Computed values

At the RPBE//rev-vdW-DF2 level, the reaction Ru(acac)* → Ru* + acac* on Ru(10-11) (acac: acetylacetonate) (remark: this method puts whole depositions too far uphill; close to its periodic image, so may depend on the cell's size) shows a reaction energy with each species adsorbed separately of -0.08 eV.
According to optB88-vdW//rev-vdW-DF2, the H-transfer step from adsorbed CH3CCH to the Mo(111) surface, CH3CCH* → CH3CC* + H* (remark: not checked against measurements) has a reaction energy with each species adsorbed separately of -0.35 eV.